ordered Mg₀.₁₂₅Zn₀.₈₇₅Se in No. 216, titanium in an interstitial position (Tiᵢ), atomically ordered alloy by r2SCAN with HSE06 band edges (remark: a lower state may be missing; less sure for a partly filled d or f shell; the host's gap may be too narrow) → double donor level (2+/+) above E_v 1.49 eV, double donor level (2+/+) below E_c 1.01 eV
wurtzite ZnO in P63mc, Tc on Zn's site, net spin 3 μB at charge +2 and 4 μB at charge +1, in a metastable form at charge +2 by HSE06 → double donor level (2+/+) above E_v 1.91 eV, double donor level (2+/+) below E_c 0.63 eV
cubic InP in No. 216, arsenic replacing indium (As(In)), net magnetization 0 μB (q = +2), 1 μB (q = +1) by DD-r2SCAN → double donor level (2+/+) above E_v 0.59 eV, double donor level (2+/+) below E_c 0.89 eV
ordered Ga₀.₈₇₅Al₀.₁₂₅As in No. 216, hydrogen replacing arsenic (H(As)), ordered alloy, 16e site, CN = 4 (Ga), mean bond 2.46 Å by r2SCAN with HSE06 band edges (remark: spin-orbit coupling matters here, and is left out) → transition level (2+/0) above E_v 0.55 eV, transition level (2+/0) below E_c 0.93 eV, transition level (0/2-) above E_v 1.09 eV, transition level (0/2-) below E_c 0.40 eV
4H-SiC, interstitial carbon paired with gallium replacing silicon (Cᵢ–Ga(Si)), lowest-energy structure taken separately for each charge by r2SCAN (remark: its two charges lie on unlike sites or axes; not checked against measurements) → donor level (+/0) above E_v 1.20 eV, d(E_T − E_V)/dp, +1/0 level 0 meV/GPa, ∂(E_CBM − ε(+1/0))/∂P 3 meV/GPa
rhombohedral BaTiO₃, magnesium replacing titanium (Mg(Ti)) by HSE06 (remark: the host's gap is unsure) → transition level (0/2-) above E_v 0.90 eV, transition level (0/2-) below E_c 3.26 eV
zinc-blende GaSb in F-43m, vacancy of Ga, net spin 2 μB at charge -1 and 1 μB at charge -2 by HSE06 (remark: the spin is unsure) → double acceptor level (-/2-) above E_v 0.30 eV, double acceptor level (-/2-) below E_c 0.46 eV
ZnTe in No. 216, titanium replacing zinc (Ti(Zn)), lowest-energy structure taken separately for each charge by r2SCAN (remark: not checked against measurements) → donor level (+/0) above E_v 0.53 eV, d(E_T − E_V)/dp, +1/0 level -14 meV/GPa, ∂(E_CBM − ε(+1/0))/∂P 115 meV/GPa